Calculated properties

- hexagonal BaHSI [P6₃mc], neutral H monovacancy, 32-atom cell, from the pure elements: HSE06 formation energy E_f 1.65 eV
- orthorhombic Fe₂Pt₃Ni₃ [Pmmm], neutral interstitial B atom, 32-atom cell, from the pure elements: r2SCAN formation energy E_f 0.95 eV